Simulation summary

YRh4Ga3 (space group P4/mmm) by DFT-r2SCAN -> formation energy -0.80 eV/atom